Formula  Symmetry  Method  Isotropic shear modulus μ (Hill approximation) [GPa]  VRH Young's modulus [GPa]  C11 [GPa]  C12 [GPa]  C13 [GPa]  C33 [GPa]
La3PdAl3Si2  P-62m  PET-OMat-S (machine-learned potential)  41.73  105.4  103.4  47.38  56.84  151.5